Simulation summary

a mean-field microkinetic model on r2SCAN+rVV10//rev-vdW-DF2 (worse than guessing on published processes) run on Ir thermal ALD on Ir(111) with Ir(Me-amd)(CO)2 precursor and HCHO co-reactant, doses: 10 Pa for 2 s then 100 Pa for 10 s, with 5 s purges, Me-amd: N,N'-dimethylacetamidinate (remark: this model missed its lab check; the model has no sink for the precursor's carbon, so any that stays limits growth; no growth of Ir, with solid C favoured; that may be false, as this functional puts deposition too far uphill; not yet steady) finished: net Ir growth per cycle at 200 °C = 0.13 atoms/nm²